First-principles data

When orthorhombic gallium tantalum niobium oxide Ga2TaNbO8 (Cmmm) is calculated with DFT-PBEsol, the hole mass (harmonic mean over directions) is 1.756 m_e, the shear modulus (Hill average) is 99.43 GPa, the Young's modulus (Hill average) is 256.5 GPa, the Poisson's ratio (Hill average) is 0.290 and the longitudinal speed of sound in a polycrystal is 6.991 km/s.